Simulation summary

- ClEuO$_{3}$Ti (space group C2/m, monoclinic): r²SCAN average electron effective mass 7.00 m_0
- Rb2AgFeCl6 (space group Fm-3m): r2SCAN+U+rVV10 average electron effective mass 1.80 m_0
- C$_{5}$H$_{6}$N$_{4}$O$_{3}$ (space group P2$_{1}$/c, monoclinic): r2SCAN+rVV10 average electron effective mass 4.70 m_0
- HoRbSe$_{2}$ (space group R$\bar{3}$m, rhombohedral): r2SCAN+rVV10 average electron effective mass 0.50 m_0
- Na$_{2}$Rh$_{2}$S$_{6}$U (space group C2/m, monoclinic): r²SCAN average electron effective mass 1.40 m_0
- Li$_{2}$RaSe$_{2}$ (space group I4/mmm, tetragonal): r²SCAN average electron effective mass 0.56 m_0
- CeCs$_{3}$Pm$_{2}$S$_{6}$ (space group C2/m, monoclinic): r2SCAN+rVV10 average electron effective mass 0.56 m_0
- Zr3Ni4Sb2As2 (space group I-42m): r²SCAN average electron effective mass 0.55 m_0
- O$_{3}$SnSr (space group P4/mbm, tetragonal): r²SCAN average electron effective mass 0.29 m_0
- NiIrO4 (space group P2/c): r2SCAN+U average electron effective mass 1.90 m_0
- HgPdSe$_{2}$ (space group C2/m, monoclinic): r2SCAN+rVV10 average electron effective mass 0.28 m_0
- F$_{2}$OV (space group Cc, monoclinic): r2SCAN+U average electron effective mass 3.70 m_0
- CuF$_{6}$HgSr (space group C2, monoclinic): r²SCAN average electron effective mass 36.00 m_0
- CsH$_{3}$MgN$_{2}$ (space group Pnma, orthorhombic): r²SCAN average electron effective mass 0.39 m_0
- AgF$_{6}$InK$_{2}$ (space group R$\bar{3}$, rhombohedral): r²SCAN average electron effective mass 0.53 m_0
- Ag$_{2}$AsO$_{6}$V (space group P$\bar{1}$, triclinic): r²SCAN average electron effective mass 2.80 m_0